tetragonal BaMgPF (P4/nmm, No. 129), conduction-band electrons
functional: r2SCAN with spin–orbit coupling
Seebeck coefficient at 900 K and a carrier concentration of 1e+18 cm⁻³: -570 μV K⁻¹
Seebeck coefficient at 900 K and a carrier concentration of 1e+19 cm⁻³: -374 μV K⁻¹
Seebeck coefficient at 900 K and a carrier concentration of 1e+20 cm⁻³: -190 μV K⁻¹
Seebeck coefficient at 900 K and a carrier concentration of 1e+21 cm⁻³: -73 μV K⁻¹

monoclinic Ba<sub>2</sub>Zn<sub>2</sub>P<sub>2</sub>O (C2/m, No. 12)
functional: r2SCAN with spin–orbit coupling
remark: The undoped crystal's own electrons and holes change the coefficient by 10 μV/K or more up to 10¹⁸ per cm³ at 900 K, and the second set's often at heavier doping and lower temperature too. Those values hang on the gap, and on giving electrons and holes the same relaxation time. r2SCAN usually makes a gap too narrow. HSE06 gives these bands a gap of 1.61 eV
intrinsic conductivity normalised by the relaxation time τ at 600 K: 6e-05 ×10¹⁸ per Ω m s
intrinsic conductivity normalised by the relaxation time τ at 900 K: 0.0056 ×10¹⁸ per Ω m s

rhombohedral palladium zirconium fluoride PdZrF<sub>6</sub> (R-3, No. 148)
functional: r2SCAN
specific heat at constant volume at 298 K: 0.547 kJ/(kg K)

cubic perovskite RbUO<sub>3</sub>, at 600 K
functional: r2SCAN+U
median free path of the heat carriers: 6.2 nm
median group speed of heat-conducting phonon modes: 2.7 km s⁻¹
median phonon scattering time for heat-carrying modes: 2.4 ps

rhombohedral ZnIn<sub>2</sub>GeO<sub>6</sub> (R3, No. 146)
functional: r2SCAN
centre of the most intense infrared absorption band: 453 cm-1
integrated IR intensity (strongest peak): 2636 km/mol
total IR intensity: 6994 km/mol
highest polar longitudinal optical phonon frequency: 674 cm-1

orthorhombic intermetallic CaLaPt<sub>2</sub> (Amm2, No. 38)
functional: PBEsol with spin–orbit coupling
phonon energy ħω below which 50% of the resistivity ρ(77 K) arises: 8.9 meV

BiScO3 (R3m)
functional: r2SCAN
elastic modulus c<sub>11</sub>: 187 GPa
elastic modulus c<sub>12</sub>: 83.0 GPa
elastic modulus c<sub>13</sub>: 41.9 GPa
elastic modulus c<sub>33</sub>: 133 GPa
elastic modulus c<sub>44</sub>: 28.7 GPa
elastic modulus c<sub>14</sub>: -6.9 GPa

MgGa2SiN4 (I-42m), electrons
functional: HSE06 with spin–orbit coupling
Seebeck coefficient at 300 K and a carrier concentration of 1e+18 cm⁻³: -336 μV K⁻¹
Seebeck coefficient at 300 K and a carrier concentration of 1e+19 cm⁻³: -154 μV K⁻¹
Seebeck coefficient at 300 K and a carrier concentration of 1e+20 cm⁻³: -43 μV K⁻¹

orthorhombic intermetallic Y<sub>2</sub>Ni<sub>2</sub>Ga (Immm, No. 71)
functional: r2SCAN
upper limit of the phonon spectrum: 210 cm-1
mean vibrational frequency: 136 cm-1
Debye temperature Θ<sub>D</sub> based on the mean phonon frequency ⟨ω⟩: 261 K
largest phonon DOS gap: 0 cm-1
ZPVE: 25.3 meV atom⁻¹
specific heat at constant volume at 298 K: 0.329 kJ/(kg K)

Ba3SrMo4O16 (P1)
functional: r2SCAN
remark: signs depend on the cell's orientation
electronic contribution to the electro-optic coefficient r33: 0.07 pm/V
electronic contribution to the electro-optic coefficient r61: -0.06 pm/V
electronic contribution to the electro-optic coefficient r12: -0.06 pm/V
electronic contribution to the electro-optic coefficient r23: -0.03 pm/V
electronic contribution to the electro-optic coefficient r42: -0.03 pm/V
electronic contribution to the electro-optic coefficient r22: 0.03 pm/V

Mn(IO3)2 (P21)
functional: r2SCAN and HSE06
highest polar longitudinal optical phonon frequency: 811 cm-1

rhombohedral barium platinum fluoride BaPtF (R-3m, No. 166)
functional: r2SCAN with spin–orbit coupling
remark: The undoped crystal's own electrons and holes change the coefficient by 10 μV/K or more up to 10¹⁹ per cm³ at 600 K and up to 10²⁰ at 900 K, and the second set's often at heavier doping and lower temperature too. Those values, of which some even have their sign reversed, hang on the gap, and on giving electrons and holes the same relaxation time. r2SCAN usually makes a gap too narrow. HSE06 gives these bands a gap of 0.75 eV
undoped electrical conductivity over relaxation time along the a axis at 300 K: 0.00048 ×10¹⁸ per Ω m s
undoped electrical conductivity over relaxation time along the a axis at 600 K: 0.13 ×10¹⁸ per Ω m s
undoped electrical conductivity over relaxation time along the a axis at 900 K: 1.0 ×10¹⁸ per Ω m s
undoped electrical conductivity over relaxation time along the c axis at 300 K: 0.00027 ×10¹⁸ per Ω m s
undoped electrical conductivity over relaxation time along the c axis at 600 K: 0.071 ×10¹⁸ per Ω m s
undoped electrical conductivity over relaxation time along the c axis at 900 K: 0.52 ×10¹⁸ per Ω m s

orthorhombic HIO<sub>3</sub> (P2<sub>1</sub>2<sub>1</sub>2<sub>1</sub>, No. 19), at 300 K
functional: r2SCAN+rVV10
κ<sub>ph</sub> ∥ a: 1.7 W/m-K
LTC along the b-axis: 2.6 W/m-K
κ<sub>L</sub>,c: 2.2 W/m-K

SrSnB2S6 (R-3)
functional: r2SCAN
strontium phonon band centre: 101 cm-1
tin phonon band centre: 130 cm-1
boron phonon band centre: 624 cm-1
sulfur phonon band centre: 244 cm-1

Sr3ErRhO6 (R-3c)
functional: r2SCAN
electronic dielectric constant: 4.41
phonon contribution to the static permittivity: 8.65
n: 2.10
birefringence δ: 0.186
normal-incidence reflectivity from ε<sub>∞</sub>: 0.126
optical polarizability: 19.7 Å³ per formula unit

monoclinic CuAsOSe (P2<sub>1</sub>, No. 4)
functional: r2SCAN
copper phonon band centre: 109 cm-1
arsenic phonon band centre: 199 cm-1
oxygen phonon band centre: 414 cm-1
selenium phonon band centre: 142 cm-1

orthorhombic SrAu<sub>2</sub>GeSe<sub>4</sub> (I222, No. 23), conduction-band electrons
functional: HSE06 with spin–orbit coupling
Seebeck coefficient at 900 K and a carrier concentration of 1e+18 cm⁻³: -580 μV K⁻¹
Seebeck coefficient at 900 K and a carrier concentration of 1e+19 cm⁻³: -387 μV K⁻¹
Seebeck coefficient at 900 K and a carrier concentration of 1e+20 cm⁻³: -204 μV K⁻¹
Seebeck coefficient at 900 K and a carrier concentration of 1e+21 cm⁻³: -88 μV K⁻¹

trigonal CaMnTeO<sub>6</sub> (P312, No. 149)
functional: r2SCAN+U and HSE06
remark: signs depend on the cell's orientation
piezoelectric strain coefficient d<sub>14</sub>: -1.1 pC/N
piezoelectric strain coefficient d<sub>22</sub>: -1.8 pC/N

orthorhombic rubidium sodium aluminum arsenide Rb<sub>2</sub>NaAlAs<sub>2</sub> (Ibam, No. 72), at 300 K
functional: r2SCAN+rVV10
κ<sub>ph</sub> ∥ a: 2.0 W/m-K
LTC along the b-axis: 1.1 W/m-K
κ<sub>L</sub>,c: 3.0 W/m-K

rhombohedral CaUO<sub>4</sub>, conduction-band electrons
functional: HSE06 with spin–orbit coupling
remark: The electrons are so heavy that they may hop rather than move in bands, which the calculation assumes
maximum power factor divided by relaxation time at 300 K: 21 ×10¹⁰ W/(m K² s)
maximum power factor divided by relaxation time at 600 K: 23 ×10¹⁰ W/(m K² s)
maximum power factor divided by relaxation time at 900 K: 21 ×10¹⁰ W/(m K² s)

KScO2 (R-3m)
functional: r2SCAN
rms vibrational amplitude of potassium along a single axis at T = 0 K: 0.053 Å
rms vibrational amplitude of scandium along a single axis at T = 0 K: 0.040 Å
rms vibrational amplitude of oxygen along a single axis at T = 0 K: 0.055 Å

monoclinic silver cadmium aluminum telluride AgCdAlTe<sub>3</sub> (Cm, No. 8), at 300 K
functional: r2SCAN+rVV10
3rd-order/2nd-order force ratio in percent for thermal displacements with classical statistics: 23
percentage contribution of four-phonon processes to the scattering of heat-carrying phonons: 31
coherences' conductivity κ<sub>C</sub> as a percentage of total lattice thermal conductivity: 4

rhombohedral CuNi<sub>2</sub>SbO<sub>6</sub> (R3, No. 146)
functional: r2SCAN+U
computed E<sub>g</sub>: 0.67 eV

monoclinic sodium zirconium fluoride Na<sub>5</sub>Zr<sub>2</sub>F<sub>13</sub> (C2/m, No. 12)
functional: r2SCAN
effective LO phonon energy ħω_LO: 47 meV

orthorhombic GeAs<sub>2</sub> (Pbam, No. 55), mobile holes (h⁺)
functional: r2SCAN with spin–orbit coupling
remark: The undoped crystal's own electrons and holes change the coefficient by 10 μV/K or more up to 10¹⁸ per cm³ at 900 K, and the second set's often at heavier doping and lower temperature too. Those values hang on the gap, and on giving electrons and holes the same relaxation time. r2SCAN usually makes a gap too narrow. HSE06 gives these bands a gap of 1.24 eV
Seebeck coefficient at 600 K and a carrier concentration of 1e+18 cm⁻³: 614 μV K⁻¹
Seebeck coefficient at 600 K and a carrier concentration of 1e+19 cm⁻³: 416 μV K⁻¹
Seebeck coefficient at 600 K and a carrier concentration of 1e+20 cm⁻³: 227 μV K⁻¹
Seebeck coefficient at 600 K and a carrier concentration of 1e+21 cm⁻³: 56 μV K⁻¹

ScGeSe3 (Cmc21)
functional: r2SCAN with spin–orbit coupling
remark: The undoped crystal's own electrons and holes change the coefficient by 10 μV/K or more up to 10²¹ per cm³ at 300 K, up to 10²¹ at 600 K and up to 10²¹ at 900 K, and the second set's often at heavier doping and lower temperature too. Those values, of which some even have their sign reversed, hang on the overlap, and on giving electrons and holes the same relaxation time. r2SCAN can close a real gap. HSE06 gives these bands no gap
intrinsic Seebeck coefficient along the a axis at 300 K: 2 μV K⁻¹
intrinsic Seebeck coefficient along the a axis at 600 K: 3 μV K⁻¹
intrinsic Seebeck coefficient along the a axis at 900 K: 4 μV K⁻¹
Seebeck coefficient along b at zero doping and T = 300 K: 0 μV K⁻¹
Seebeck coefficient along b at zero doping and T = 600 K: 14 μV K⁻¹
Seebeck coefficient along b at zero doping and T = 900 K: 25 μV K⁻¹

RbLaO2 (R-3m)
functional: r2SCAN
vibrational free energy at 50 K: 37 meV atom⁻¹
vibrational free energy at 100 K: 33 meV atom⁻¹
vibrational free energy at 200 K: 15 meV atom⁻¹
vibrational free energy at 298 K: -13 meV atom⁻¹
vibrational free energy at 600 K: -141 meV atom⁻¹
vibrational free energy at 1000 K: -370 meV atom⁻¹

CuGaSeS (Cc), at 600 K
functional: r2SCAN
lattice heat conductivity: 3.4 W/m-K
lattice thermal conductivity κ<sub>l</sub> in the absence of isotopic disorder: 3.4 W/m-K
lattice thermal conductivity at a grain size of 100 nm: 1.9 W/m-K
phonon thermal diffusivity D<sub>ph</sub>: 1.7 mm²/s
C<sub>V</sub> per unit volume: 2.02 MJ/(m³ K)
C<sub>v</sub>-weighted anharmonic phonon linewidth as % of frequency: 5.4

monoclinic Cu<sub>2</sub>CdSiTe<sub>2</sub>S<sub>2</sub> (C2, No. 5), mobile holes (h⁺)
functional: r2SCAN with spin–orbit coupling
remark: The undoped crystal's own electrons and holes change the coefficient by 10 μV/K or more up to 10¹⁸ per cm³ at 900 K, and the second set's often at heavier doping and lower temperature too. Those values hang on the gap, and on giving electrons and holes the same relaxation time. r2SCAN usually makes a gap too narrow. HSE06 gives these bands a gap of 1.55 eV
maximum power factor divided by relaxation time at 300 K: 17 ×10¹⁰ W/(m K² s)
maximum power factor divided by relaxation time at 600 K: 41 ×10¹⁰ W/(m K² s)
maximum power factor divided by relaxation time at 900 K: 58 ×10¹⁰ W/(m K² s)

monoclinic barium tantalum oxide Ba<sub>2</sub>Ta<sub>2</sub>O<sub>7</sub> (C2/m, No. 12)
functional: r2SCAN
centre of the most intense infrared absorption band: 725 cm-1
integrated IR intensity (strongest peak): 2339 km/mol
total IR intensity: 7962 km/mol
highest polar longitudinal optical phonon frequency: 939 cm-1

hexagonal holmium manganese telluride Ho<sub>6</sub>MnTe<sub>2</sub> (P-62m, No. 189)
functional: r2SCAN+rVV10
volume per atom: 26.4 Å³ per atom

rhombohedral SnP<sub>2</sub>S<sub>6</sub> (R3, No. 146), mobile holes (h⁺)
functional: r2SCAN with spin–orbit coupling
Seebeck coefficient at 600 K and a carrier concentration of 1e+18 cm⁻³: 747 μV K⁻¹
Seebeck coefficient at 600 K and a carrier concentration of 1e+19 cm⁻³: 549 μV K⁻¹
Seebeck coefficient at 600 K and a carrier concentration of 1e+20 cm⁻³: 352 μV K⁻¹
Seebeck coefficient at 600 K and a carrier concentration of 1e+21 cm⁻³: 171 μV K⁻¹